| crystal | space group | case | theory | result |
|---|---|---|---|---|
| Zn4S2SeTe | I-42m | - | DFT-HSE06 | theoretical lowest direct bandgap 2.353 eV |
| Cu₂SiSe₃ | Imm2 | - | DFT-HSE06 | polycrystalline shear modulus in the Voigt-Reuss-Hill approximation 29.57 GPa; E_VRH 77.15 GPa; Voigt-Reuss-Hill Poisson ratio ν_VRH 0.305; longitudinal wave velocity of the polycrystalline aggregate 4.518 km/s; v_t (polycrystal) 2.394 km/s; elastic-constant Debye temperature T_D 288.6 K |
| CdPbTe₂ | R3̄m | - | PET-OMAD-S (machine-learned potential) | elastic tensor component C44 25.13 GPa; Voigt-Reuss-Hill Poisson ratio ν_VRH 0.296; longitudinal wave velocity of the polycrystalline aggregate 3.024 km/s; v_t (polycrystal) 1.628 km/s; elastic-constant Debye temperature T_D 174.3 K |
| MgHgZnCdTe₄ | Cm | - | BEEF-vdW | m_e* 0.05 m_0 |
| Na2Li2Zn2SeS3 | Cm | - | DFT-PBEsol | ε_s 10.0 |
| MgYZn₂ | Fm3̄m | - | DFT-PBEsol | DOS within ~0.2 eV of E_F 0.351 states/eV per atom; Fermi-surface average of v_F 7.682 10⁵ m/s; direction-averaged Drude plasma frequency 5.530 eV; ρ_0λ averaged over transport directions 13.05 10⁻¹⁶ Ω m² |
| CaMgAsI | R3̄m | lattice parameters set to CaMgSbI values | r2SCAN+D3(BJ) | lowest optical-branch frequency at the BZ center (negative for an imaginary mode) 35.98 1/cm |
| BeCu₂SiTe₄ | I4̄ | - | DFT (LDA) | theoretical lowest direct bandgap 0.723 eV |